Computed values

Q: What does MACE-MPA-0 (machine-learned potential) give for Y4LuSb5 in #87 (remark: without LO-TO splitting)?
A: The maximum zone-center phonon frequency (no LO-TO splitting) is 159 cm^-1.